{"compound": "LaWSbO6", "space_group": "Pna21, no. 33", "method": "r2SCAN meta-GGA", "density [g/cm³]": 6.46, "energy above competing phases [meV/atom]": 86, "cohesive energy [eV/atom]": 6.00}
{"compound": "Mn7Al6B28", "space_group": "P6/m, no. 175", "method": "r2SCAN meta-GGA", "density [g/cm³]": 4.04, "energy above competing phases [meV/atom]": 53, "cohesive energy [eV/atom]": 5.46, "states at Fermi level [per eV per atom]": 0.18}
{"compound": "La3Sb3N", "space_group": "C2/m", "method": "r2SCAN+rVV10", "density [g/cm³]": 6.49, "energy above competing phases [meV/atom]": 43, "cohesive energy [eV/atom]": 5.02, "states at Fermi level [per eV per atom]": 0.29}
{"compound": "Sb3SeBr7", "space_group": "P3m1, no. 156", "method": "optB86b-vdW", "density [g/cm³]": 4.68, "energy above competing phases [meV/atom]": 10}
{"compound": "NbPt", "space_group": "Pmmm", "method": "r2SCAN meta-GGA", "density [g/cm³]": 14.46, "energy above competing phases [meV/atom]": 246, "cohesive energy [eV/atom]": 6.52, "states at Fermi level [per eV per atom]": 0.81}
{"compound": "CsYCdS3", "space_group": "Cmcm", "method": "r2SCAN+rVV10", "density [g/cm³]": 4.23, "energy above competing phases [meV/atom]": 15, "cohesive energy [eV/atom]": 4.31}
{"compound": "Si3O3N2", "space_group": "Cmc21, no. 36", "method": "r2SCAN meta-GGA", "density [g/cm³]": 2.77, "energy above competing phases [meV/atom]": 6, "cohesive energy [eV/atom]": 6.28}
{"compound": "Ti4Au4C3", "space_group": "P-3m1, no. 164", "method": "r2SCAN meta-GGA", "density [g/cm³]": 11.21, "energy above competing phases [meV/atom]": 2, "cohesive energy [eV/atom]": 5.70, "states at Fermi level [per eV per atom]": 0.28}
{"compound": "LiAgZn4Al2O8", "space_group": "P21, no. 4", "method": "r2SCAN meta-GGA", "density [g/cm³]": 5.02, "energy above competing phases [meV/atom]": 42, "cohesive energy [eV/atom]": 4.58}
{"compound": "LaNiO2(O2)", "space_group": "P-1, no. 2", "method": "r2SCAN+U", "density [g/cm³]": 5.74}
{"compound": "Os4AlSi3", "space_group": "Im-3m", "method": "r2SCAN meta-GGA", "density [g/cm³]": 14.19, "energy above competing phases [meV/atom]": 18, "cohesive energy [eV/atom]": 6.66, "states at Fermi level [per eV per atom]": 0.29}
{"compound": "Cu3In3Pb2Sn", "space_group": "P3m1, no. 156", "method": "r2SCAN meta-GGA", "density [g/cm³]": 8.78, "cohesive energy [eV/atom]": 3.06, "states at Fermi level [per eV per atom]": 0.365}
{"compound": "BaAsO3", "space_group": "P21/c, no. 14", "method": "r2SCAN meta-GGA", "density [g/cm³]": 4.50, "energy above competing phases [meV/atom]": 183, "cohesive energy [eV/atom]": 4.83}
{"compound": "Mg9Ni4Cu5Sb9", "space_group": "I-4m2, no. 119", "method": "r2SCAN+rVV10", "density [g/cm³]": 6.11, "energy above competing phases [meV/atom]": -17, "cohesive energy [eV/atom]": 3.42, "states at Fermi level [per eV per atom]": 0.23}
{"compound": "Sn2GeO6", "space_group": "P21/c, no. 14", "method": "r2SCAN meta-GGA", "density [g/cm³]": 6.73, "energy above competing phases [meV/atom]": 32, "cohesive energy [eV/atom]": 4.83}
{"compound": "KBa7Sr7Gd(O2)16", "space_group": "P1", "method": "r2SCAN meta-GGA", "density [g/cm³]": 5.07, "energy above competing phases [meV/atom]": 35, "cohesive energy [eV/atom]": 4.60}
{"compound": "Zr2WOs3", "space_group": "R-3m, no. 166", "method": "r2SCAN meta-GGA", "density [g/cm³]": 15.08, "energy above competing phases [meV/atom]": 50, "cohesive energy [eV/atom]": 7.66, "states at Fermi level [per eV per atom]": 0.99}
{"compound": "NaPt3Cu22", "space_group": "P4/nmm, no. 129", "method": "r2SCAN meta-GGA", "density [g/cm³]": 9.84, "energy above competing phases [meV/atom]": 39, "cohesive energy [eV/atom]": 4.04, "states at Fermi level [per eV per atom]": 0.29}
{"compound": "ErMgAu", "space_group": "P-62m", "method": "r2SCAN meta-GGA", "density [g/cm³]": 9.79, "energy above competing phases [meV/atom]": -40, "states at Fermi level [per eV per atom]": 0.66}
{"compound": "Os2As2TeSe", "space_group": "P21", "method": "r2SCAN+rVV10", "density [g/cm³]": 10.75, "cohesive energy [eV/atom]": 5.00}
{"compound": "Cs5AgI4", "space_group": "P4/m, no. 83", "method": "r2SCAN+rVV10", "density [g/cm³]": 4.61, "energy above competing phases [meV/atom]": 36, "cohesive energy [eV/atom]": 2.68}
{"compound": "FeNi4Pt4Au2", "space_group": "R-3m", "method": "r2SCAN meta-GGA", "density [g/cm³]": 15.71, "energy above competing phases [meV/atom]": 113, "cohesive energy [eV/atom]": 4.86, "states at Fermi level [per eV per atom]": 0.72}
{"compound": "Ga2TeSe", "space_group": "R3m", "method": "r2SCAN meta-GGA", "density [g/cm³]": 5.01, "energy above competing phases [meV/atom]": 33, "cohesive energy [eV/atom]": 3.16}
{"compound": "Li6CdGe3Te2S8", "space_group": "C2", "method": "r2SCAN meta-GGA", "density [g/cm³]": 3.27, "energy above competing phases [meV/atom]": 16, "cohesive energy [eV/atom]": 3.45}